DFT results

B3LYP-D4/C-PCM with 12 explicit outer waters gives the water-solvated [HfF4(H2O)4] complex (dodecahedral, singlet) a mean bond length from Hf to F of 2.048 Å, a mean bond length from Hf to water of 2.340 Å, a number of hydrogen bonds donated to the outer waters of 5 and a number of hydrogen bonds accepted from the outer waters of 6.